With r2SCAN meta-GGA, we obtain for TmAu in Cmcm a Tm-5d N(EF) per eV per Tm atom of 0.89 and an Au-5d N(EF) per eV per Au atom of 0.042.

Calculations on Nb4V3Rh in P4/mmm with r2SCAN meta-GGA yield a mean atoms-in-molecules (AIM) charge on Nb of 0.23 e, a mean atoms-in-molecules (AIM) charge on V of 0.23 e and a mean atoms-in-molecules (AIM) charge on Rh of -1.62 e.